Within HSE06, tetragonal AuAgY3La [I4/mmm] is found to have a formation energy of -0.41 eV/atom.